Calculated properties

At the HSE06+D3 level, a 2D form of bismuth selenoiodide (BiSeI) [#11] (layer count 2) shows an average nearest-neighbour interatomic distance of 2.934 Å, a thickness between the outermost atoms of 10.94 Å and a mean interlayer distance of 7.032 Å. According to r2SCAN meta-GGA, the (11-20) Rh<sub>2</sub>Zn<sub>4</sub>GeSi surface [#187] (d<sub>slab</sub> = 8.1 Å) has an average nearest-neighbour interatomic distance of 2.436 Å, a z<sub>max</sub> − z<sub>min</sub> of the slab's atomic positions of 6.669 Å and a minimum interatomic distance of 2.237 Å. At the DFT (PBEsol) level, a (100) surface slab of PdCu<sub>3</sub> (thickness ≈ 7 Å, Cd substituted for the outermost Cu) shows an average nearest-neighbour interatomic distance of 2.584 Å, a thickness between the outermost atoms of 7.392 Å and a separation between a replacement atom and the closest atom in the rest of the thin film of 2.642 Å. At the r2SCAN meta-GGA level, the (100) YGe surface [#62] (d<sub>slab</sub> = 7.9 Å) shows an average nearest-neighbour interatomic distance of 2.779 Å, a z<sub>max</sub> − z<sub>min</sub> of the slab's atomic positions of 6.373 Å and a minimum interatomic distance of 2.648 Å.